Simulation summary

Compound  Symmetry  Case  Method  Remark  Result
wurtzite ZnO  P63mc  Ir on Zn's site, charge 0, spin 3/2, about C3v symmetry, nucleus: Zn with 4 O at 1.96 to 1.98 Å, 3.26 Å from the atom with the most spin, mean of 6 alike  DD-PBE0 on HSE06 geometries  the isotropic part lacks core polarization  ⁶⁷Zn Fermi contact parameter a -1.37 MHz; b(⁶⁷Zn) (hyperfine convention A∥ = a + 2b) -0.20 MHz
Co(tmeda)Cl2 adsorbed on Co/Si-terminated CoSi(100) precovered with 10.2 H per nm²  -  1.56 nm² cell, tmeda: tetramethylethylenediamine  rev-vdW-DF2  -  net Bader charge of the adsorbate -0.69 e; adsorption-induced work function shift Δφ -0.94 eV; highest harmonic wavenumber of the adsorbate 3075 cm⁻¹
BN  F-43m  nitrogen-on-boron antisite defect, μ_tot(q = 0) = 0 μB, μ_tot(q = -1) = 1 μB  DFT-HSE06  a lower electronic state was found; such values missed their lab check  reorganisation energy λ for q = 0, starting at the q = -1 equilibrium geometry 2.07 eV; electron–phonon coupling strength (Huang–Rhys factor) in charge state 0, from the geometry of charge state -1 21; ħΩ (charge 0, 0/-1 configuration coordinate) 97 meV; ħΩ (charge -1, 0/-1 configuration coordinate) 77 meV; 0 K emission peak width (FWHM) for capture of a VBM hole by the -1 charge state 0.62 eV
gas-phase reaction of Co(CH2CHCH2)(CO)2 with HI giving the oxidative-addition product CoH(CH2CHCH2)I(CO)2  -  -  transition-state theory with Eckart tunneling on ωB97M-V//ωB97X-D3(BJ)  this method missed its lab check on rates; overstated, as the saddle lies below the reactants; may be far slower at low pressure  log10 k at 100 °C (high-pressure limit, k in cm³ molecule⁻¹ s⁻¹) -13.4; log10 k at 200 °C (high-pressure limit, k in cm³ molecule⁻¹ s⁻¹) -13.5; log10 k at 300 °C (high-pressure limit, k in cm³ molecule⁻¹ s⁻¹) -13.5; log10 k at 400 °C (high-pressure limit, k in cm³ molecule⁻¹ s⁻¹) -13.5
antipolar Pbca phase of ZrO2 with La and W substituted on 12.5% and 6.25% of the cation sites, respectively  -  fully relaxed, single Zr26La4W2O64 SQS  r²SCAN+rVV10  -  effective CN of La 6.9; mean bond length at La sites 2.388 Å; effective CN of Zr 6.6; mean bond length at Zr sites 2.152 Å; effective CN of W 5.8; mean bond length at W sites 1.943 Å
amorphous GeS2  -  reaction Ge-S + H2S → Ge-SH + H-S of one molecule with one Ge-S bond, at one 2.42 Å bond picked for a low product, with the attacked Ge bonded to 2 S, and the leaving S to 2 Ge at an angle of 89° to the bond  PBE0-D3(BJ) on r²SCAN+rVV10 geometries  a learned potential made the glass  calculated gamma-point energy gap of the simulation cell before exposure to the molecule 3.00 eV; calculated HOMO–LUMO gap of the reactant-complex cell at Γ 3.10 eV
bare Al(111) slab  -  surface Al atom (bonded to 8 Al, and to O of the adsorbate; level with the adsorbate-free surface's top heavy atom) beside reacted W(CO)6 (split into C6O5W (on Al) and O (on Al)), 0.91 nm⁻² coverage  r²SCAN+rVV10  other products may be lower  shortest Al–Al bond length 2.78 Å; maximum Al–Al bond length 2.89 Å; distance from surface Al to the bonded O atom of the adsorbate 1.83 Å
the aqueous equilibrium [Cd(C2H3O2)(H2O)6]⁺ ⇌ [Cd(C2H3O2)(OH)(H2O)3] + 2 H2O + H⁺  -  ligand, in any protonation state: acetate  r²SCAN-D4/SMD//B3LYP-D4 with no outer waters and a literature proton hydration energy  the same calculation in ωB97M-V/SMD missed its lab check; the method's mean absolute error on like measurements is 4.0 log units  negative base-10 logarithm of the acid dissociation constant at 25 °C 8.8
reaction Ti(cyclo[CCHCHCHCH])Cl3* → TiCl3* + cyclo[CCHCHCHCH]* on Si/Ti-terminated C54-TiSi2(131) (axes a < b < c)  -  -  optB88-vdW//rev-vdW-DF2  this method puts whole depositions too far uphill; an adsorbate's ring lies on the surface, and has nearly left its metal; close to its periodic image, so may depend on the cell's size  reaction energy for separately adsorbed reactants and products -1.47 eV
solid Co(C8H15N2O)2 (C8H15N2O has SMILES CC([O-])=C(C)N=NC(C)(C)C)  -  molecular crystal, space group P21212, 6 formula units per primitive cell  r²SCAN-D4//rev-vdW-DF2  the same calculation in rev-vdW-DF2 missed its lab check on differences between like compounds  static sublimation energy without vibrational contributions 116.2 kJ/mol; sublimation enthalpy at 298 K, estimated as the static lattice energy magnitude minus 2RT 111.2 kJ/mol; D4 dispersion contribution to the static sublimation energy 80.0 kJ/mol
amorphous In-Ga oxide (In:Ga = 1:1)  -  In atom (bonded to 5 O; 3.53 Å from the defect) at an O vacancy holding one H (charge +1; as H on metal; the missing O was bonded to 1 In and 2 Ga; nearest metals Ga at 1.6 Å, In at 2.1 Å, Ga at 2.1 Å, In at 3.5 Å and Ga at 3.7 Å)  DFT-r2SCAN  not checked against measurements; a learned potential made the glass; without the cell's charged background, about 0.2 eV higher per unit of positive charge; with the core hole its sign may differ  initial-state In 1s binding energy relative to the average for indium in the defect-free film 0.57 eV; initial-state In 1s core-level shift (CLS) from the same atom's binding energy in the pristine structure 0.17 eV
bare W(110) slab  -  surface W atom (bonded to 10 W, and to 2 C of the adsorbate; 0.2 Å above the adsorbate-free surface's top heavy atom; one of 2 alike) beside intact adsorbed MgCp2, 0.88 nm⁻² coverage  r²SCAN+rVV10  partly dissociated, with a bond stretched by over 18%  shortest W–W bond length 2.72 Å; maximum W–W bond length 3.23 Å; closest W–C contact distance to the adsorbate 2.26 Å; length of the longest tungsten–carbon bond to the adsorbed species 2.51 Å
monoclinic HfO2  P21/c  pair made of a scandium dopant on a hafnium site and an oxygen vacancy defect, at the O site with 4 Hf neighbors (average distance 2.20 Å), spin moment 0 μB in the -1 charge state and 1 μB in the -2 charge state  HISS  the pair isn't bound at some charges  ΔQ in the one-dimensional configuration coordinate diagram (-1/-2) 2.19 amu^½ Å; largest single-atom relaxation between charge states -1 and -2 0.09 Å
Be+Zr co-substituted AlN in the zinc blende structure (cation site fractions: Be 12.5%, Zr 12.5%)  -  fully relaxed, single Al36Be6Zr6N48 SQS  r²SCAN+rVV10  -  unit-cell volume per cation site 21.33 Å^3
amorphous indium gallium zinc oxide with an atomic ratio of In:Ga:Zn = 2:3:1  -  O atom (bonded to 1 In, 1 Ga and 2 Zn; 3.20 Å from the defect) at an O vacancy with one H 3.9 Å away (charge -1; as H on metal; the missing O was bonded to 1 In, 2 Ga and 1 Zn; the metals nearest to the vacant site are Zn at 1.5 Å, Ga at 1.8 Å, Ga at 2.1 Å, Zn at 2.6 Å and In at 3.6 Å)  LAK on r²SCAN geometries  such values missed their lab check; a learned potential made the glass; metals trap two of the electrons, and in HSE06 such forms are almost never as stable as charge +1  ¹⁷O quadrupole coupling constant (C_Q) 4.35 MHz
amorphous indium gallium oxide with an atomic In:Ga ratio of 1:2  -  O atom (bonded to 1 In and 2 Ga at 1.85 to 2.22 Å), undefected host, quenched structure no. 8  LAK on r²SCAN geometries  such values missed their lab check; a learned potential made the glass  ¹⁷O quadrupole coupling constant (C_Q) 5.33 MHz
O3 on GaN(0001) where there are three Cl to every four outermost Ga atoms  -  intact molecule, surface coverage 0.95 nm^-2  RPBE-D3//r²SCAN+rVV10  not checked against measurements; distant slab atoms move, so it may depend on the cell's size; the slab has an unscreened polarization field; at best metastable, as a reacted form is lower in r2SCAN+rVV10  adsorption energy, defined as E(adsorbate/surface) − E(surface) − E(free adsorbate) 0.12 eV
zircon-type HfSiO4  -  fluorine dopant on an oxygen site, μ_tot(q = 0) = 1 μB, μ_tot(q = -1) = 0 μB  DD-r²SCAN  one charge is never the lowest (negative U); such values missed their lab check  0 K emission peak width (FWHM) for capture of a VBM hole by the -1 charge state 0.76 eV
one Bi adatom at the triangular-microfaceted B step of the Ru(0001) surface  -  -  transition-state theory on PBEsol  the same calculation in r2SCAN+rVV10 missed its lab check on barriers; the prefactor is assumed, and may be tenfold off  exchange rate per path for step descent at 25 °C 7.6e-08 s⁻¹; exchange rate per path for step descent at 100 °C 0.00055 s⁻¹; exchange rate per path for step descent at 250 °C 14 s⁻¹; exchange rate per path for step descent at 400 °C 3700 s⁻¹
anatase cell of 32 TiO2 units in which aluminum replaces 2 of the titanium atoms and 1 oxygen atom is missing  -  stress-free C2/m cell, most stable atomic arrangement found, axes from the ideal anatase unit cell (a ≤ b)  DFT (LDA)  the same calculation in PBEsol on the r2SCAN+rVV10 structure missed its lab check  ε∞ along a 6.50; ε^∞_bb 6.37; high-frequency dielectric constant along c 5.98
formation of AlH(CH3)* and CH3* from AlH(CH3)2* on the Al/Rh-terminated (110) facet of RhAl already carrying 15.8 Rh adatoms per nm²  -  lateral cell area: 1.01 nm²  RPBE//rev-vdW-DF2  a bond is so stretched that an adsorbate may be little more than its pieces; a pose with a barely broken bond is lower; an adsorbed state may be short-lived; the barrier may be far too high, as the top wasn't joined to the reactant; no saddle, as the path falls straight to the products  energy of the highest point on the proposed reaction path with respect to the isolated adsorbed products 0.59 eV
polar Pca2₁ phase of Hf0.5Zr0.5O2 with 6.25 cat.% Mg and compensating vacancies on 3.12% of O sites  -  Hf15Zr15Mg2O62 SQS (one configuration), (111) film, in-plane strain -2% biaxial, single domain, long axis labelled 1, polarization axis labelled 3 with its sense taken from the fluorite parent  DFT (LDA)  not checked against measurements  e33 -1.39 C m⁻²; e31 0.12 C m⁻²; e32 -1.20 C m⁻²; e15 0.09 C m⁻²; e24 0.84 C m⁻²
bixbyite-phase Y2O3(111) after hydroxylation, with 3.1 OH/nm² in bridging positions  -  C atom (in CHO2; bonded to H and 2 O) of reacted HCOOH (split into CHO2 (on Y) and H (on O)), 0.52 nm⁻² coverage  r²SCAN on r²SCAN+rVV10 geometries  other products may be lower  C Bader charge (ground state) 1.68 e
rs-AlN with 37.5 cation% Mg and 12.5 cation% W  -  fully relaxed, single Al24Mg18W6N48 SQS  HSE06 on r²SCAN+rVV10 geometries  not checked against measurements  valence-band maximum relative to that of the wurtzite phase, aligned at the anions -0.35 eV; CBO with respect to the wurtzite phase (anion-aligned, positive if higher than in wurtzite) 0.55 eV